β′-CuZn, +1% biaxial strain parallel to (111) / r²SCAN / density of states within about 0.2 eV of the Fermi level: 0.238 states/eV per atom / mean Fermi velocity: 13.87 10⁵ m/s / Drude plasma energy (mean over directions): 9.868 eV / Drude plasma energy (in the basal plane): 9.856 eV / Drude plasma energy (along c): 9.891 eV / resistivity times mean free path, ρλ (mean over directions): 7.130 10⁻¹⁶ Ω m²
molybdenum carbide MoC₂ (space group P6/mmm), at the lattice parameters of MoB₂ / rSCAN / density of states within about 0.2 eV of the Fermi level: 0.695 states/eV per atom / mean Fermi velocity: 6.087 10⁵ m/s
Nb-Al-Ir compound NbAl₂Ir (space group P4/mmm) / PBEsol / density of states within about 0.2 eV of the Fermi level: 0.565 states/eV per atom / mean Fermi velocity: 4.765 10⁵ m/s / shear modulus (Hill average): 75.13 GPa / Young's modulus (Hill average): 199.4 GPa / elastic constant C11: 291.2 GPa / elastic constant C12: 161.8 GPa
rutile OsO₂, -4.5% biaxial strain parallel to (110) / PBEsol / density of states within about 0.2 eV of the Fermi level: 0.623 states/eV per atom / Drude plasma energy (mean over directions): 3.863 eV / resistivity times mean free path, ρλ (mean over directions): 10.94 10⁻¹⁶ Ω m² / energy relative to the unstrained cell: 120.0 meV/atom / mean in-plane stress, positive in tension: -43.63 GPa
B32 LiAl, pressurized to 10 GPa / LDA / density of states within about 0.2 eV of the Fermi level: 0.148 states/eV per atom
Lu (space group P6₃/mmc) / PBE / density of states within about 0.2 eV of the Fermi level: 1.729 states/eV per atom / mean Fermi velocity: 2.918 10⁵ m/s
Mo-Co-Ni-Cu compound MoCoNiCu (space group I4̄m2) / PBE / density of states within about 0.2 eV of the Fermi level: 0.776 states/eV per atom / mean Fermi velocity: 2.850 10⁵ m/s
LiPd2Ge (space group Fm-3m), on the lattice of LiPd2Sn / PBEsol / density of states within about 0.2 eV of the Fermi level: 0.508 states/eV per atom / mean Fermi velocity: 6.413 10⁵ m/s